Calculated properties

Crystal & Case & Theory & Remark & Excess energy per surface area (mean of both faces, relative to the crystal and free H2O at 0 K) [J/m²] & Energy relative to the bulk monoclinic (P21/c) phase and free H2O at 0 K [meV per cation] \\
\hline
a free-standing (110) film of 8 cation layers cut from cubic (Fm-3m) ZrO2 & with 2 H2O taken up on each face per 36 Å² cell & r2SCAN on r2SCAN+rVV10 geometries & not checked against measurements; the film left that phase as it relaxed, and what it became depends on the search & -0.243 & 98.5 \\